First-principles data

* cubic Ca3PBr3 (Pm-3m), ε = -1.5% along [001], all other strain components zero: PBEsol (remark: without LO-TO splitting) highest zone-center phonon 250 cm⁻¹
* rhombohedral Zn2AgB (R3m): HISS calculated band gap 0.00 eV
* epsilon-Ag3Sn (Pmmn): MACE-MPA-0 (machine-learned potential) lowest optical phonon at the zone centre (negative if imaginary) 53.14 cm⁻¹
* rhombohedral LaHBrI (R3m): r²SCAN+D3(BJ) calculated smallest direct gap 3.706 eV
* hexagonal NaBeBi (P63/mmc): PBEsol elastic constant C13 7.97 GPa, elastic constant C33 32.94 GPa, elastic constant C44 11.47 GPa, Poisson's ratio (Hill average) 0.217, longitudinal speed of sound in a polycrystal 3.349 km/s, transverse speed of sound in a polycrystal 2.014 km/s
* cubic Sr6ZrO8 (Fm-3m): PBEsol lowest optical phonon at the zone centre (negative if imaginary) 68.63 cm⁻¹, mean electronic relative permittivity 3.698, mean lattice thermal conductivity at 300 K 4.558 W/(m K), mean lattice thermal conductivity at 300 K with a single isotope of each element 4.569 W/(m K), long-wavelength refractive index (mean over directions) 1.923, birefringence (extraordinary less ordinary index) 0.000
* hexagonal diamond Si, uniaxial strain ∥ [0001]: +0.5%: GFN1-xTB (tight binding) calculated smallest direct gap 0.876 eV; vs experimental value: unstrained Si (diamond, Fd-3m): smallest direct gap = 3.4 eV (approximate)
* monoclinic SrZn2Bi2 (C2/m): HSE06 density of states within about 0.4 eV of the Fermi level 0.055 states/eV per atom
* 211 MAX phase Ti2AlC: rev-vdW-DF2 volume 13.9 Å³ per atom
* rhombohedral ZrSn2S6 (R-3): rVV10 volume 23.8 Å³ per atom
* rhombohedral TlYTe2 (R3m): PBEsol shear modulus (Hill average) 18.39 GPa, Young's modulus (Hill average) 46.95 GPa, elastic constant C11 54.16 GPa, elastic constant C12 21.25 GPa, elastic constant C13 25.27 GPa
* monoclinic HfZrSe2Te2 (Cm), under biaxial strain of -3% in the (100) plane: r²SCAN+D3(BJ) density of states within about 0.2 eV of the Fermi level 0.201 states/eV per atom, energy relative to the unstrained cell 17.34 meV/atom, mean in-plane stress, positive in tension -3.459 GPa
* hexagonal LaPdSi (P-6m2): HISS+SOC calculated band gap 0.00 eV
* monoclinic TaV3Ga4 (Cm): r²SCAN volume 14.5 Å³ per atom
* ZnGa2SiP4 (I-42m): LDA highest zone-centre vibration of the computed cell 476.0 cm⁻¹
* rhombohedral Cd5Hg3Se4Te4 (R3m): Stillinger-Weber (force field) elastic constant C44 18.82 GPa, Poisson's ratio (Hill average) 0.307, longitudinal speed of sound in a polycrystal 3.337 km/s, transverse speed of sound in a polycrystal 1.759 km/s, elastic Debye temperature 186.8 K
* monoclinic In2GaAs2Bi (Cm): PET-OMAD-S (machine-learned potential) formation energy -0.10 eV per atom
* Be2Cd2Se3Te (Pm): HSE06 calculated smallest direct gap 1.538 eV
* hexagonal Pt2Si3 (P63/mmc): AM05 volume 15.7 Å³ per atom
* SnGe5Si2 (Cmm2), +4.5% biaxial strain in the (001) plane, other dimensions held: PBEsol calculated band gap 0.00 eV
* monoclinic Cu2CdSiSeTe3 (Cm), ε = -3% along [100], all other strain components zero: r²SCAN (remark: without LO-TO splitting) highest zone-center phonon 382 cm⁻¹
* tetragonal CaAu2Sn2 (I4/mmm): PBEsol (remark: without LO-TO splitting) highest zone-center phonon 194 cm⁻¹
* hexagonal GaAg3 (P-6m2): r²SCAN density of states within about 0.2 eV of the Fermi level 0.218 states/eV per atom, Drude plasma energy (mean over directions) 7.413 eV, Drude plasma energy (in the basal plane) 7.284 eV, Drude plasma energy (along c) 7.664 eV, resistivity times mean free path, ρλ (mean over directions) 11.45 10⁻¹⁶ Ω m², resistivity times mean free path, ρλ (in the basal plane) 11.11 10⁻¹⁶ Ω m²
* Ti3InAl2 (P4/mmm): PBEsol density of states within about 0.2 eV of the Fermi level 0.867 states/eV per atom, shear modulus (Hill average) 69.90 GPa, Young's modulus (Hill average) 174.7 GPa, elastic constant C11 211.4 GPa, elastic constant C12 59.87 GPa, elastic constant C13 82.58 GPa
* tetragonal NaRhGa (P4/nmm): PBEsol (remark: without LO-TO splitting) highest zone-center phonon 269 cm⁻¹
* monoclinic ordered Sn0.25Si0.375Ge0.375 (Pm): PBEsol volume 24.3 Å³ per atom
* cubic TiRh7 (Fm-3m), under biaxial strain of +3% in the (001) plane: HSE06 lowest optical phonon at the zone centre (negative if imaginary) 100.8 cm⁻¹
* Ti3Pt3GeSi2 (Imm2): PBEsol bulk modulus 175 GPa
* rhombohedral ZrSHCl (R3m), ε = +2.4% along [1-100], all other strain components zero: rVV10 energy relative to the unstrained cell 4.837 meV/atom, uniaxial stress, positive in tension 3.622 GPa
* orthorhombic ordered GaAs0.8P0.2 (Imm2): PBEsol volume 22.1 Å³ per atom
* monoclinic B5N2SbPAs (Cm): r²SCAN density of states within about 0.4 eV of the Fermi level 0.050 states/eV per atom, highest zone-centre vibration of the computed cell 958.7 cm⁻¹
* HfPd2Si (P63/mmc): GAM volume 16.3 Å³ per atom